Simulation summary

[DFT-r2SCAN] bixbyite In2O3 in Ia-3, C on O's site next to W on In's site, charge +3, on the In site with 6 O at 2.13 to 2.23 Å (remark: such values missed their lab check, which had only other elements): initial-state chemical shift of the indium 3d binding energy, referenced to the perfect host, for the atom with the 3rd highest value among 3 distinct kinds located 3.1 Å from the centre of the defect = 0.79 eV, In 3d BE shift vs. defect-free bulk in the initial-state approximation (single atom 3.1 Å from the defect centre, 2nd highest in value of 3 environments at this distance) = 0.95 eV, indium 3d initial-state core-level shift (CLS) in binding energy with respect to the pristine crystal, for the one atom with the highest value among 3 inequivalent types 3.1 Å from the center of the defect = 1.34 eV, initial-state ΔE_B(In 3d), defective minus perfect crystal, for a single atom 3.8 Å from the defect centre (lower signed value of 2 site types there) = 1.22 eV, initial-state chemical shift of the indium 3d binding energy, referenced to the perfect lattice, for the atom with the higher value of 2 distinct kinds lying 3.8 Å from the centre of the defect = 1.30 eV, initial-state In 3d BE shift vs. pristine bulk (one atom, 4.1 Å from defect center) = 1.28 eV